Calculated properties

Compound	Symmetry	System	Method	Remark	Highest Γ-point phonon frequency [1/cm]
rhombohedral GeSb2Se4	R-3m	at a pressure of 1.5 GPa	r2SCAN+rVV10	without LO-TO splitting	215